Simulation summary

Cs2Mn3Te4 (Ibam), neutral cesium vacancy (V_Cs), supercell size: 36 atoms by r2SCAN (remark: not the ground state) -> total magnetization of the cell 59 μB, largest single-site spin moment (m_max) 4.558 μB
rutile germanium oxide (P42/mnm), substitutional rhodium impurity at the germanium site (Rh_Ge), substitution level 1/16 by r2SCAN -> calculated widest band gap in the vicinity of the Fermi level 1.508 eV, calculated HOMO-LUMO gap 0.433 eV [experimental value: undoped GeO2 (rutile, P42/mnm): band gap = 4.68 eV]
Cu2Al3 (P-3m1), substitutional tin impurity at the copper site (Sn_Cu), substitution level 1/12 by PBEsol -> D(E) averaged from about 0.4 eV below to about 0.4 eV above EF 0.295 states/eV per atom
SrZrPdTe3 (P21/m), Fe substituting for Pd, 1 in 4 by PBEsol+SOC (remark: doubtful: the moment doesn't fit the electron count, so bands are partly filled on this k-mesh) -> total magnetization of the cell 2.216 μB, largest single-site spin moment (m_max) 2.629 μB, maximum magnitude of the site-projected orbital moment 0.133 μB
MnAsS4 (C2/m), two-dimensional (2D) nanosheet, 1-layer slab by LDA -> workfunction 5.86 eV
(11-20)-oriented CaCdPH surface (P63mc), slab thickness = 6.3 Å by r2SCAN+D3(BJ)-ATM -> IP 4.65 eV
Pd13Pt2Au18 (C2), widely separated impurity pair by GAM -> D(E) averaged from about 0.4 eV below to about 0.4 eV above EF 0.634 states/eV per atom
HfZrTaTe4Se2 (Cm) by PET-OMat-S (machine-learned potential) (remark: doubtful: it includes the strain energy of another functional's geometry) -> formation energy referenced to the Cm phases of HfZrTaTe6 and HfZrTaSe6 0.925 meV/atom
ZrIrSi (Pnma), (100) surface, 9.8 Å film by HSE06 -> calculated band gap 0.00 eV [experimental value: bulk ZrIrSi (C37 (Co2Si type), Pnma): band gap = 0 eV (a metal, no gap)]
HgZn2SeTe2 (P1), neutral Te vacancy (site 1 of 4), 24-atom cell, from the pure elements by LDA -> ΔEf 1.88 eV
(1 1 0)-oriented Cs2TaBr6 surface (Fm-3m), slab thickness = 15.1 Å by rev-vdW-DF2 -> workfunction 3.96 eV
NaMnO4 (sodium manganate(VII)) (P21/c), neutral oxygen vacancy (V_O) (site 4 of 4), supercell size: 24 atoms by r2SCAN -> total magnetization of the cell 2 μB, largest single-site spin moment (m_max) 0.772 μB
CaCu2Al2 (I4/mmm), (100) surface, 8.3 Å film by SevenNet-0 (machine-learned potential) -> specific surface energy 0.91 J m-2
In2Ga3PAs4 (Cm), Cd substituting for In (next to 3 As and 1 P), 1 in 6 by PET-OMat-S (machine-learned potential) -> energy of substitution 0.48 eV
Ta5Mo2, (001)-oriented film, film thickness ~14 Å, {310}-oriented with respect to the parent cubic axes, Nb in place of the outermost Ta by PBEsol -> mean NN distance 2.689 Å, thickness excluding van der Waals radii 12.98 Å, nearest-neighbour distance from a substitution site to the rest of the slab 2.561 Å
HfRhGe (P-62m) by PBEsol -> formation energy from the elements -0.92 eV atom⁻¹